DFT results

With r²SCAN+rVV10, we obtain for the reaction O-H* + SiH3(NiPr2) → O-SiH3* + HNiPr2 (first ligand exchange) on hydroxylated anatase TiO$_{2}$(001) with 4.7 terminal OH/nm² (surface supercell of 1.28 nm²) (remark: the saddle covers only a later part of the step) a q$_{Bader}$ of the reacting O atom at the TS of -1.13 e, a q$_{Bader}$ of the reacting H atom at the TS of 0.46 e, a q$_{Bader}$ of the reacting Si atom at the TS of 2.87 e and a q$_{Bader}$ of the reacting N atom at the TS of -1.31 e.